First-principles data

Formula, Symmetry, System, Theory, Remark, Result
zinc molybdenum oxide Zn3Mo2O9, P21/m, "Hf replacing Mo (site 2 of 2), sublattice concentration 1/4", r2SCAN, -, theoretical HOMO-LUMO gap 0.000 eV
Al6As5Sb, Pm, "neutral vacant As site (site 2 of 5), 24-atom host supercell", r2SCAN, -, theoretical HOMO-LUMO gap 0.000 eV
magnesium lead tin sulfide MgPb3Sn2S6, P3m1, "P replacing S (site 6 of 6), sublattice concentration 1/18", PBEsol, -, theoretical HOMO-LUMO gap 0.000 eV
molybdenum oxytrichloride (MoOCl3), C2, -, HSE06, -, theoretical HOMO-LUMO gap 1.754 eV; largest atomic spin magnetic moment 0.481 μB
indium aluminum antimonide In2Al5Sb7, Imm2, "neutral vacant Sb site (site 1 of 4), 28-atom host supercell", r2SCAN, -, theoretical HOMO-LUMO gap 0.000 eV
lanthanum chromium sulfide LaCrS3, Pnma, "Sb replacing S (next to 2 Cr), sublattice concentration 1/24", HSE06, "doubtful: the moment doesn't fit the electron count, so bands are partly filled on this k-mesh", theoretical HOMO-LUMO gap 0.000 eV; net magnetic moment of the simulation cell (spin only) 24 μB; largest atomic spin magnetic moment 3.142 μB
Ga2BiSbO8, Cmmm, "neutral vacant Bi site, 48-atom host supercell", HSE06, -, theoretical HOMO-LUMO gap 0.050 eV; net magnetic moment of the simulation cell (spin only) 5 μB; largest atomic spin magnetic moment 0.782 μB
stannite Cu2ZnGeSe4, I-42m, "Si substituting for Zn, 1 in 4", BEEF-vdW, -, theoretical HOMO-LUMO gap 0.000 eV